When CsInCl3 in Fm-3m is calculated with HSE06 under pressure (with r2SCAN+rVV10's cells and pressures), the volume deformation potential aV of the HSE06 gap is 6.85 eV and the derivative of the minimum direct HSE06 bandgap with respect to ln V is 5.85 eV.
We ran a learned potential, harmonic, on a structure that the potential relaxed and DFT didn't on CdCsBr₃ in Pnma and found that its wavenumber of the lowest-lying q = 0 optical phonon computed with an ML potential (negative for an unstable mode) is 23 1/cm, its highest zone-centre mode wavenumber from an ML force field neglecting LO/TO splitting is 184 1/cm, its minimum phonon frequency over cell-doubling q-points with a machine-learned interatomic potential (negative values denote imaginary frequencies) is 14 1/cm, its imaginary soft-mode frequency from an ML potential (most negative value, 0 if none) is 0 1/cm, its MLIP maximum phonon frequency is 189 1/cm and its MLIP-predicted mean phonon wavenumber is 89 1/cm.
When Ni₂Rb₂F₇ in P4/mmm is calculated with r2SCAN+U, the crystallographic density Dx is 4.42 g cm⁻³, the E_compound − E_competing phases is 81 meV atom⁻¹ and the D(EF) is 0.17 per eV per atom.
When Li3Rh2 in Pnma is calculated with r2SCAN+rVV10, the V/N is 16 A^3/atom.
We ran r²SCAN on MnNaGe in P6₃/mmc and found that its V/N is 18 A^3/atom.
When Cu₂NaF₆ in Imma is calculated with r²SCAN, the total magnetic moment per atom is 0.0 Bohr magnetons per atom.
We ran r²SCAN on Fe₂LiRb₂S₄ in C2/m and found that its formation energy per atom is -1.1 eV/atom.
We ran GGA-PBE on Rh₄Eu₃La₄Te₅ in R3̄m and found that its V/N is 30 A^3/atom.
We ran HSE06 on perovskite PdRbF₃ and found that its theoretical smallest direct band-gap energy Eg,dir is 4.02 eV, its crystallographic density Dx is 5.10 g cm⁻³ and its E_compound − E_competing phases is 3 meV atom⁻¹. Measurements on it find a density of 5.2 g/cm³ (cubic perovskite, single crystal, X-ray).
When Bi₄Ba₄O₁₁ in P1̄ is calculated with r²SCAN, the formation energy per atom is -2.0 eV/atom.
We ran r²SCAN on Sn₂IF₃ in Cmcm and found that its formation energy per atom is -1.9 eV/atom.
When KMgCuC4 in P4222 is calculated with HSE06, the theoretical energy gap is 1.8 eV.
We ran r²SCAN on La8Ni5Al3I3 in P-6m2 and found that its total magnetic moment per atom is 0.0 Bohr magnetons per atom.
We ran r²SCAN on GaCoSr₂O₅ in Cc and found that its total magnetic moment per atom is 0.0 Bohr magnetons per atom.
We ran r²SCAN on InPaB₂O₆ in R3̄ and found that its crystallographic density Dx is 5.19 g cm⁻³, its E_compound − E_competing phases is 83 meV atom⁻¹ and its E_coh is 6.52 eV/atom.
When Al₂Co₃Fe in P3̄m1 is calculated with r²SCAN, the theoretical energy gap is 0.0 eV.
When VFeF₄ in P2₁/c is calculated with r2SCAN+U, the maximum altermagnetic spin splitting is 0.04 eV, the average AM spin splitting is 0.008 eV and the stabilization energy of the best altermagnetic state over the best non-altermagnetic state is 4.7 meV per magnetic atom.
We ran r2SCAN+D4 on zabuyelite (Li₂CO₃) in C2/c and found that its total magnetic moment per atom is 0.0 Bohr magnetons per atom.
When In2IBr in Amm2 is calculated with r²SCAN, the clamped-ion permittivity ε∞ computed with the r2SCAN functional is 8.48.
We ran r²SCAN on Chevrel-phase Mo₃Se₄ and found that its Se p-orbital weight at the Fermi level EF is 32 %.
We ran r2SCAN+rVV10 on BaCsAs₂P₅ in P2₁/m (spin-restricted) and found that its theoretical energy gap is 1.4 eV.
When SnCaCs₂Br₆ in Fm3̄m is calculated with r2SCAN+rVV10, the theoretical energy gap is 3.4 eV.
We ran r2SCAN+rVV10 on As₂O₃ in Fdd2 and found that its crystallographic density Dx is 3.74 g cm⁻³, its E_compound − E_competing phases is 24 meV atom⁻¹ and its E_coh is 4.21 eV/atom. Experiment gives As2O3 (arsenolite, Fd-3m) a density of 3.86 g/cm³ (298 K). Experiment gives As2O3 (phase not stated) a cohesive energy of 4.16 eV per atom (heats of formation).
We ran r²SCAN on Hg₂Mg in I4/mmm and found that its modulus of elasticity in shear is 12 GPa and its Young's modulus E is 33 GPa.
When Zn₂SiS₄ in Pmc2₁ is calculated with r²SCAN, the V/N is 21 A^3/atom.
We ran r²SCAN on Cs₂SbF₅ in Cm and found that its V/N is 21 A^3/atom.
We ran r²SCAN on Fe₄N₃ in P4̄3m and found that its crystallographic density Dx is 5.81 g cm⁻³, its E_compound − E_competing phases is 203 meV atom⁻¹, its E_coh is 4.65 eV/atom and its D(EF) is 0.83 per eV per atom.
We ran r2SCAN+rVV10 on LuAsTe in P4/nmm and found that its total magnetic moment per atom is 0.0 Bohr magnetons per atom.
When RhFeMnP in I4̄ is calculated with r²SCAN, the site magnetic moment (max.) is 3.38 μ_B, the μ0M is 1.44 T, the magnitude of the spin polarization at the Fermi level is 25 % and the energy change from FM to the most stable non-FM ordering is 19 meV per magnetic atom.
When ReVNi₂O₆ in R3 is calculated with r²SCAN, the crystallographic density Dx is 7.43 g cm⁻³, the E_compound − E_competing phases is 72 meV atom⁻¹, the E_coh is 5.56 eV/atom and the D(EF) is 0.10 per eV per atom.
We ran r2SCAN+rVV10 on NaSiB₅ in P4mm and found that its crystallographic density Dx is 2.06 g cm⁻³ and its E_coh is 5.39 eV/atom.
We ran HSEsol on Cd₂GeSe₄ in I4̄ and found that its total magnetic moment per atom is 0.0 Bohr magnetons per atom.